{"formula": "TiTaFeRh", "sg": "F-43m", "xc": "MACE-MPA-0 (machine-learned potential)", "heat of formation [eV per atom]": -0.4}
{"formula": "Fe3Co2", "sg": "P-3m1", "xc": "MACE-MPA-0 (machine-learned potential)", "heat of formation [eV per atom]": 0.3}